Computed values

Formula; Symmetry; System; Functional; Remark; Result
nitrided SiO₂ layer on the basal faces of 4H-SiC; -; "C atom (bonded to 1 H at 1.09 Å and 3 Si at 1.87 to 1.88 Å; bonded to the added H; 3.4 Å into the 4H-SiC from the interface at the C face (000-1) of 4H-SiC) at interstitial H (charge +1; 2.3 Å into the 4H-SiC from the interface at the C face (000-1) of 4H-SiC) in a stack"; HSE06 ΔSCF; "atoms' shifts narrowly missed their lab check; one small model of the interface"; change in the same atom's C 1s binding energy on introducing the defect 0.38 eV
bare, unpassivated (110) InAs; -; "C atom (in C2H5Zn; bonded to 2 H, C and Zn) of the adsorbed product of the step ZnEt2 → ZnEt* + Et*, at a coverage of 0.64/nm²"; r²SCAN ΔSCF on r²SCAN+rVV10 geometries; "not checked against measurements; the product may have lower forms"; "C 1s BE shift from C bonded to 2 H, C and Zn in gaseous ZnEt2 -0.86 eV; initial-state C 1s core-level binding-energy shift relative to C bonded to 2 H, C and Zn in ZnEt2(g) 1.06 eV; final-state (screening) part of the C 1s shift (relative to C bonded to 2 H, C and Zn in gaseous ZnEt2) -1.92 eV"
pristine β-Si₃N₄(101̄0); -; "C atom (in C2H5Zn; bonded to 3 H and C) of reacted ZnEt2 (split into C2H5Zn (on N) and C2H5 (on Si)), at a coverage of 0.76/nm²"; PBEsol ΔSCF on r²SCAN+rVV10 geometries; "not checked against measurements; other products may be lower"; C 1s CLS referenced to C bonded to 3 H and C in the free ZnEt2 molecule -0.50 eV
adsorbate-free cubic-phase TaN(100) with structural distortion; -; "C atom (bonded to 3 F and C; one of 2 alike) of intact adsorbed hexafluoroacetylacetone (enol), at a coverage of 0.65/nm²"; RPBE ΔSCF on r²SCAN+rVV10 geometries; "not checked against measurements; the thin slab distorts; the surface is metastable, as it has a lower form; the slab is probably too thin, so it may be 0.4 eV off"; core-level C 1s binding-energy shift (relative to C bonded to 3 F and C in gaseous Hhfac, a mean over 2 such atoms, after adding the adsorbate-free surface's work function) -3.33 eV
ZrO₂(1̄11) (monoclinic, hydroxylated, bridging OH at 4.5 nm⁻²); -; C atom (bonded to 4 C) of intact adsorbed dicobalt hexacarbonyl tert-butylacetylene, at a coverage of 0.75/nm²; HSE06 ΔSCF on r²SCAN+rVV10 geometries; "not checked against measurements; at best metastable, as a reacted form is lower; less sure, as electrons probably drifted into a level that the hole pulls down"; core-level C 1s binding-energy shift (relative to C bonded to 4 C in gaseous CCTBA) -0.61 eV
bare Mo(110); -; "C atom (bonded to 3 H and C; one of 4 alike) of intact adsorbed SiH2(NEt2)2, coverage 0.65 per nm²"; r²SCAN ΔSCF on r²SCAN+rVV10 geometries; "not checked against measurements; at best metastable, as a reacted form is lower"; "core-level C 1s binding-energy shift (relative to C bonded to 3 H and C in gaseous SiH2(NEt2)2, after adding the adsorbate-free surface's work function) -0.81 eV; initial-state part of the C 1s shift (relative to C bonded to 3 H and C in gaseous SiH2(NEt2)2, after adding the adsorbate-free surface's work function) 1.35 eV; final-state (screening) part of the C 1s shift (relative to C bonded to 3 H and C in gaseous SiH2(NEt2)2, after adding the adsorbate-free surface's work function) -2.16 eV"
Ru(0001), with a full layer of H in fcc hollows; -; "C atom (bonded to 3 H and C; one of 2 alike) of intact adsorbed SiH3(NEt2), coverage 0.99 per nm²"; RPBE ΔSCF on r²SCAN+rVV10 geometries; "not checked against measurements; the hole is probably overscreened in this small cell"; core-level C 1s binding-energy shift (relative to C bonded to 3 H and C in gaseous SiH3(NEt2), after adding the adsorbate-free surface's work function) -0.74 eV
bare anatase-phase TiO₂ (101) substrate; -; "C atom (bonded to 3 H and Al; C-Al 1.97 Å) of intact adsorbed AlMe2Cl, at a coverage of 0.86/nm²"; HSE06 ΔSCF on r²SCAN+rVV10 geometries; not checked against measurements; C 1s core-level shift with respect to C bound to 3 H and Al in gaseous dimethylaluminum chloride -1.55 eV
4H-silicon carbide; P6₃mc; oxygen in an interstitial position adjacent to magnesium replacing silicon, 4H polytype, charge -2, on the Si site with 4 C at 1.88 to 1.89 Å and the C site with 4 Si at 1.88 to 1.90 Å, atom: C with 1 O at 1.42 Å, 2 Si at 1.76 Å and 1 Mg at 2.18 Å, 1.4 Å from the defect; HSE06 ΔSCF on r²SCAN geometries; such values missed their lab check; "ΔEB(C 1s) relative to the same site in the perfect lattice -1.18 eV; C 1s core-level shift with respect to the site-averaged pristine bulk value -1.20 eV"
(101) face of alpha-cristobalite SiO₂ carrying 4.9 hydroxyls per square nanometre as single silanols; -; "C atom (in C9H24N3O3Zr; bonded to H, N, C and O) of the adsorbed product of the step O-Zr(NEtMe)3* + O3 → O-Zr(NEtMe)2(NMeCHMe-OOOH)* (earlier: Zr(NEtMe)4 binds at O-H and loses NEtMe as HNEtMe), at a coverage of 0.61/nm²"; HSE06 ΔSCF on r²SCAN+rVV10 geometries; "not checked against measurements; the product may have lower forms"; C 1s binding energy shift relative to the C bonded to 2 H, N and C in Zr(NEtMe)4 vapor 1.42 eV
bare, unpassivated (101̄0) GaN; -; "C atom (in C6H16NSi; bonded to 3 H and C; C-C 1.53 Å) of reacted SiH3(NiPr2) (split into C6H16NSi (on Ga and N) and H (on Ga)), at a coverage of 1.01/nm²"; r²SCAN ΔSCF on r²SCAN+rVV10 geometries; "not checked against measurements; other products may be lower"; "C 1s binding energy shift relative to C bonded to 3 H and C in gas-phase SiH₃(NiPr₂) -0.53 eV; C 1s BE shift due to initial-state effects (ref. C bound to 3 H and C in SiH₃(NiPr₂) vapour) 0.81 eV; final-state contribution to the C 1s core-level shift relative to C bonded to 3 H and C in gas-phase SiH₃(NiPr₂) -1.34 eV"
Ir(111) slab with a p(2×2) array of O adatoms in threefold fcc positions (¼ monolayer); -; "C atom (bonded to O and Co; one of 4 alike) of intact adsorbed dicobalt hexacarbonyl tert-butylacetylene, at a coverage of 0.98/nm²"; r²SCAN ΔSCF on r²SCAN+rVV10 geometries; "not checked against measurements; at best metastable, as a reacted form is lower; a charge-transfer final state, so the main line may lie higher"; "core-level C 1s binding-energy shift (relative to C bonded to O and Co in gaseous CCTBA, a mean over 6 such atoms, after adding the adsorbate-free surface's work function) -1.08 eV; final-state (screening) part of the C 1s shift (relative to C bonded to O and Co in gaseous CCTBA, a mean over 6 such atoms, after adding the adsorbate-free surface's work function) -2.10 eV"
bare Al(111); -; "C atom (in C8H13Pt; bonded to 3 C and Pt) of the adsorbed product of the step Pt(MeCp)Me3 → Pt(MeCp)Me2* + Me*, coverage 0.91 per nm²"; r²SCAN ΔSCF on r²SCAN+rVV10 geometries; "not checked against measurements; the product may have lower forms; a charge-transfer final state, so the main line may lie higher"; "core-level C 1s binding-energy shift (relative to C bonded to 3 C and Pt in gaseous Pt(MeCp)Me3, after adding the adsorbate-free surface's work function) -1.47 eV; final-state (screening) part of the C 1s shift (relative to C bonded to 3 C and Pt in gaseous Pt(MeCp)Me3, after adding the adsorbate-free surface's work function) -1.69 eV"
bare (100)-oriented germanium surface with asymmetric dimers in a primitive (2×2) pattern; -; C atom (bonded to O and 2 C, and to Ge of the surface) of intact adsorbed hexafluoroacetylacetone (enol), at a coverage of 0.78/nm²; HSE06 ΔSCF on r²SCAN+rVV10 geometries; not checked against measurements; relative C 1s binding energy (zero at C bonded to O and 2 C in Hhfac vapour, 1.31, 1.36 and 1.52 Å from the neighbouring heavy atoms) -3.57 eV
OH-terminated amorphous Ta₂O₅ (4.7 OH nm⁻²); -; "C atom (in C9H21O3Ti; bonded to H, O and 2 C; one of 3 alike) of the adsorbed product of the step O-H* + Ti(OiPr)4 → O-Ti(OiPr)3* + iPrOH, at a coverage of 0.79/nm²"; PBEsol ΔSCF on r²SCAN+rVV10 geometries; "not checked against measurements; one small patch, and a learned potential made the glass; the surface is metastable, as it has a lower form; the product may have lower forms"; core-level C 1s binding-energy shift (relative to C bonded to H, O and 2 C in gaseous Ti(OiPr)4) -0.76 eV
beta-gallium(III) oxide; C2/m; sulfur replacing oxygen adjacent to carbon replacing oxygen, charge 0, on the O site with 3 Ga at 1.84 to 1.94 Å, atom: C with 1 S at 1.78 Å and 3 Ga at 1.93 to 1.98 Å, part of the defect; r²SCAN ΔSCF; "such values missed their lab check; less sure, as charge may have moved towards the hole"; "C 1s core-level shift with respect to the carbon interstitial in the +4 charge state -8.96 eV; final-state contribution to the C 1s core-level shift relative to interstitial C in charge state +4 -1.00 eV"
bare Cu2O(111); -; "C atom (in C4H10AlO; bonded to 3 H and Al) of reacted AlMe2(OiPr) (split into C4H10AlO (on Cu and O) and CH3 (on O)), coverage 0.81 per nm²"; HSE06 ΔSCF on r²SCAN+rVV10 geometries; "not checked against measurements; another termination may be more stable; the surface is metastable, as it has a lower form; includes a rearrangement of the slab; other products may be lower"; C 1s XPS chemical shift vs. gas-phase DMAI (its C bonded to 3 H and Al) -1.00 eV
hydroxylated wurtzite ZnO(0001), with 5.6 bridging OH per nm²; -; "C atom (in C2H5; bonded to 3 H and C) of reacted GaEt3 (split into C4H10Ga (on O) and C2H5 (on Zn)), coverage 0.92 per nm²"; HSE06 ΔSCF on r²SCAN+rVV10 geometries; "not checked against measurements; the slab has an unscreened polarization field; other products may be lower"; C 1s binding energy shift relative to C bonded to 3 H and C in gas-phase GaEt3 -2.81 eV
bare Cu(111); -; "C atom (in C4CoO4; bonded to O and Co; one of 2 alike) of reacted Co2(CO)8 (split into 2 × C4CoO4 (on Cu)), coverage 1.14 per nm²"; r²SCAN ΔSCF on r²SCAN+rVV10 geometries; "not checked against measurements; other products may be lower"; "core-level C 1s binding-energy shift (relative to C bonded to O and Co in gaseous Co2(CO)8, a mean over 6 such atoms, after adding the adsorbate-free surface's work function) -2.22 eV; initial-state part of the C 1s shift (relative to C bonded to O and Co in gaseous Co2(CO)8, a mean over 6 such atoms, after adding the adsorbate-free surface's work function) -0.14 eV; final-state (screening) part of the C 1s shift (relative to C bonded to O and Co in gaseous Co2(CO)8, a mean over 6 such atoms, after adding the adsorbate-free surface's work function) -2.08 eV"
OH-terminated amorphous Al₂O₃ (7.2 OH nm⁻²); -; "C atom (in a molecule with no bond to the surface; bonded to 2 F and 2 C; one of 4 alike) of intact adsorbed octafluorocyclobutane, at a coverage of 0.90/nm²"; r²SCAN ΔSCF on r²SCAN+rVV10 geometries; "not checked against measurements; one small patch, and a learned potential made the glass; the surface is metastable, as it has a lower form; a bond of the surface opens"; "core-level C 1s binding-energy shift (relative to C bonded to 2 F and 2 C in gaseous C4F8) -0.90 eV; initial-state part of the C 1s shift (relative to C bonded to 2 F and 2 C in gaseous C4F8) -0.16 eV; final-state (screening) part of the C 1s shift (relative to C bonded to 2 F and 2 C in gaseous C4F8) -0.74 eV"
clean (001) face of TiSi₂ in the C54 structure; -; C atom (bonded to 3 H and O) of intact adsorbed SiMe3(OMe), at a coverage of 0.64/nm²; PBEsol ΔSCF on r²SCAN+rVV10 geometries; "not checked against measurements; the thin slab distorts; the surface is metastable, as it has a lower form; at best metastable, as a reacted form is lower; a bond of the surface opens"; core-level C 1s binding-energy shift (relative to C bonded to 3 H and O in gaseous SiMe3(OMe), after adding the adsorbate-free surface's work function) -1.32 eV
hydroxylated hexagonal La2O3(0001), with 10.0 OH per nm²; -; C atom (bonded to O and 2 C, and to O of the surface) of intact adsorbed acetylacetone (enol), coverage 0.83 per nm²; PBEsol ΔSCF on r²SCAN+rVV10 geometries; "not checked against measurements; one of several forms of this termination; the surface is metastable, as it has a lower form; at best metastable, as a reacted form is lower; a bond of the surface opens; a little less sure, as it converged slowly"; C 1s binding energy shift vs. gas-phase acetylacetone (reference C bonded to O and 2 C, bond lengths to non-H atoms 1.25, 1.43 and 1.50 Å) -1.58 eV
surface-hydroxylated m-HfO₂(1̄11) (2.3 OH_t and 2.3 OH_br per nm²); -; "C atom (in C8H18HfO2; bonded to O and 3 C; one of 2 alike) of the adsorbed product of the step O-H* + O-Hf(OtBu)3* → (O)2Hf(OtBu)2* + tBuOH (earlier: Hf(OtBu)4 binds at O-H and loses OtBu as tBuOH), at a coverage of 0.76/nm²"; r²SCAN ΔSCF on r²SCAN+rVV10 geometries; "not checked against measurements; the product may have lower forms"; "core-level C 1s binding-energy shift (relative to C bonded to O and 3 C in gaseous Hf(OtBu)4) -0.41 eV; initial-state part of the C 1s shift (relative to C bonded to O and 3 C in gaseous Hf(OtBu)4) 0.56 eV; final-state (screening) part of the C 1s shift (relative to C bonded to O and 3 C in gaseous Hf(OtBu)4) -0.97 eV"
hydroxylated bixbyite In2O3(111), with 3.4 bridging OH per nm²; -; "C atom (in C4H13N2Si; bonded to 3 H and N; one of 4 alike) of the adsorbed product of the step O-H* + SiH(NMe2)3 → O-SiH(NMe2)2* + HNMe2, coverage 0.56 per nm²"; HSE06 ΔSCF on r²SCAN+rVV10 geometries; "not checked against measurements; the product may have lower forms"; shift in carbon 1s binding energy from that of carbon bonded to 3 H and N in tris(dimethylamino)silane vapour -0.97 eV
bare Ta(110) slab; -; "C atom (in C8H13Pt; bonded to 3 C) of reacted Pt(MeCp)Me3 (split into C8H13Pt (on Ta) and CH3 (on Ta)), at a coverage of 0.81/nm²"; RPBE ΔSCF on r²SCAN+rVV10 geometries; "not checked against measurements; other products may be lower"; core-level C 1s binding-energy shift (relative to C bonded to 3 C and Pt in gaseous Pt(MeCp)Me3, after adding the adsorbate-free surface's work function) -1.68 eV
bare Co(0001); -; "C atom (in CH3N; bonded to 3 H and N) of the adsorbed product of the step NMe2* → NMe* + CH3* (earlier: NMe2 is adsorbed alone), coverage 1.19 per nm²"; r²SCAN ΔSCF on r²SCAN+rVV10 geometries; "not checked against measurements; the product may have lower forms"; "core-level C 1s binding-energy shift (relative to C bonded to 3 H and N in gaseous HNMe2, after adding the adsorbate-free surface's work function) -1.30 eV; initial-state part of the C 1s shift (relative to C bonded to 3 H and N in gaseous HNMe2, after adding the adsorbate-free surface's work function) 1.28 eV; final-state (screening) part of the C 1s shift (relative to C bonded to 3 H and N in gaseous HNMe2, after adding the adsorbate-free surface's work function) -2.58 eV"
silicon (100) surface in the 2×1 reconstruction with one fluorine atom bonded to each dimer atom; -; "C atom (bonded to 3 H and N; C-N 1.45 Å; one of 3 alike) of intact adsorbed HfCp(NMe2)3, at a coverage of 0.85/nm²"; r²SCAN ΔSCF on r²SCAN+rVV10 geometries; "not checked against measurements; partly dissociated, with a bond stretched by over 18%; at best metastable, as a reacted form is lower"; "C 1s core-level shift (CLS) from the C site with 3 H and one N as bonded neighbors in gas-phase Hf(C5H5)(NMe2)3 0.79 eV; initial-state shift ΔE_init(C 1s) relative to C bonded to 3 H and N in a free CpHf(NMe2)3 molecule 1.66 eV; final-state contribution to the C 1s core-level shift relative to C bonded to 3 H and N in gas-phase HfCp(NMe2)3 -0.87 eV"
bare GaAs(110); -; "C atom (bonded to 3 H and C; one of 2 alike) of intact adsorbed acetylacetone (enol), coverage 0.74 per nm²"; HSE06 ΔSCF on r²SCAN+rVV10 geometries; not checked against measurements; C 1s BE shift relative to the free Hacac molecule (C bonded to 3 H and C), 2-atom average -0.60 eV
bare Pt(111) slab; -; C atom (bonded to 3 H and C) of intact adsorbed acetic acid, at a coverage of 0.94/nm²; RPBE ΔSCF on r²SCAN+rVV10 geometries; "not checked against measurements; the hole is probably overscreened in this small cell; a charge-transfer final state, so the main line may lie higher"; C 1s binding energy shift with respect to C bound to 3 H and another C in gaseous AcOH (adsorbate-free surface's work function added) -0.36 eV